First-principles data

* monoclinic PbSbSe2I in C2/m, monoclinic, at 6 GPa: HSE12 calculated smallest direct gap 1.650 eV